DFT results

DFT-PBEsol gives orthorhombic AgSe2 in Pnnm a logarithmic mean energy of the phonons that couple of 8.7 meV, a London penetration depth without defects of 53 nm, a coherence length without defects of 412 nm, a spread of the superconducting gap over the Fermi surface of 67 % and a product of λ and the phonons' mean square energy of 80 meV².
r2SCAN, of the electrons alone, at long wavelengths gives orthorhombic Cs3BiO4 in Pnma a birefringence of 0.013 and a refractive index of 1.753.